DFT-PBEsol run on RhV15 (Pm-3m), neutral carbon interstitial defect, V-rich limit, 32-atom supercell finished: energy of formation = -0.68 eV
PET-OMat-S (machine-learned potential) run on ordered Zr0.5Ti0.5Fe (P4/mmm), neutral titanium-site vacancy, 32-atom host supercell, chemical potentials taken from the elemental phases finished: energy of formation = 3.99 eV
DFT-r2SCAN run on MnFe9Co2 (P4/mmm), neutral Mn-on-Fe antisite (site 4 of 4), 24-atom cell, from the pure elements finished: energy of formation = 0.53 eV
DFT-HSE06 run on SnSi2 (P2/m), neutral Si vacancy (site 1 of 4), 24-atom cell, Sn-rich (remark: doubtful: it includes the strain energy of another functional's geometry) finished: energy of formation = 2.10 eV
MACE-MPA-0 (machine-learned potential) run on Hf3Zr4N7 (C2/m), neutral H interstitial, 42-atom cell, from the pure elements finished: energy of formation = 0.84 eV
WC run on Zn2GeSi2O8 (P-1), neutral oxygen-site vacancy (site 4 of 4), 26-atom host supercell, chemical potentials taken from the elemental phases (remark: doubtful: it includes the strain energy of another functional's geometry) finished: energy of formation = 3.44 eV
DFT-r2SCAN run on ZnAgCr4S8 (I-4m2), neutral chromium on the sulfur site (next to 3 Cr and 1 Zn), 28-atom host supercell, chemical potentials taken from the elemental phases (remark: doubtful: it includes the strain energy of another functional's geometry) finished: energy of formation = 3.03 eV
DFT-PBEsol run on Nb2Y2C3 (P-1), neutral carbon-site vacancy (next to 2 Nb), 35-atom host supercell, chemical potentials taken from the elemental phases finished: energy of formation = 1.59 eV
DFT-PBEsol run on ScHf4In5 (P4/mmm), neutral Hf-on-Sc antisite, 40-atom cell, from the pure elements finished: energy of formation = 0.67 eV
DFT-PBEsol run on Nb4Ta2C3N3 (P-3m1), neutral niobium-site vacancy (site 1 of 2), 48-atom host supercell, chemical potentials taken from the elemental phases (remark: doubtful) finished: energy of formation = 2.97 eV
DFT-r2SCAN run on Cu4Pt5 (P1), neutral platinum-site vacancy (site 2 of 5), Pt-rich limit, 36-atom supercell finished: energy of formation = 1.28 eV
r²SCAN+rVV10 run on BaCuCrTe3 (P21/m), neutral Te vacancy (next to 1 Cr and 3 Cu), 24-atom cell, from the pure elements (remark: doubtful: it includes the strain energy of another functional's geometry) finished: energy of formation = 2.90 eV